Within DFT-r2SCAN, Ta2Nb [Cmme, orthorhombic] is found to have a V/N of 18.0 Å^3/atom.